Simulation summary

Formula  Symmetry  Case  Theory  Adsorption energy for NH3 bound to a cationic metal or metalloid centre [eV]
spinel cadmium chromite  Fd-3m, no. 227  (1 0 0) surface  r2SCAN+U  -1.28